Calculated properties

optB88-vdW gives Cl2 Te3 (space group P21/c) (remark: doubtful: it includes the strain energy of another functional's geometry) a formation enthalpy of -0.39 eV/atom. In experiments on Cl2 Te3 (P21/c), the formation enthalpy is -154 kJ/mol (298 K, e.m.f. of galvanic cells).